Computed values

Sr2Ru3O8 (C2/m, #12) by r2SCAN (remark: with a line 88% as strong at 500 cm⁻¹) → ν (strongest IR line) 470 cm⁻¹
Tl3Mn2F7 (I4/mmm, #139) by r2SCAN (remark: with a line 90% as strong at 384 cm⁻¹) → ν (strongest IR line) 150 cm⁻¹
Na5Cu3(HAsO4)(AsO4)3 (P1) by r2SCAN+U → ν (strongest IR line) 1778 cm⁻¹, band strength A of the most intense infrared absorption 6212 km/mol per formula unit, volume-normalised total infrared band strength 56.07 km/mol per Å³, strongest IR peak intensity normalized to the sum of all IR intensities 31 %, maximum zone-center phonon frequency without the nonanalytic correction 1778 cm⁻¹
NH4Cu(HSeO3)2Cl (P212121) by r2SCAN+U → ν (strongest IR line) 2974 cm⁻¹, band strength A of the most intense infrared absorption 2594 km/mol per formula unit, volume-normalised total infrared band strength 78.30 km/mol per Å³, strongest IR peak intensity normalized to the sum of all IR intensities 17 %, maximum zone-center phonon frequency without the nonanalytic correction 3409 cm⁻¹
Ba2CuGe2O7 (P-421m) by r2SCAN+U (remark: with a line 90% as strong at 697 cm⁻¹) → ν (strongest IR line) 308 cm⁻¹
Sr2CrO3Cl (P4/nmm, #129) by r2SCAN+U (remark: with a line 90% as strong at 375 cm⁻¹) → ν (strongest IR line) 515 cm⁻¹
Mn2CrI4Br2 (C2/m, #12) by r2SCAN (remark: with a line 95% as strong at 105 cm⁻¹) → ν (strongest IR line) 123 cm⁻¹
Cu11V6O26 (P-1) by r2SCAN+U (remark: with a line 83% as strong at 700 cm⁻¹) → ν (strongest IR line) 670 cm⁻¹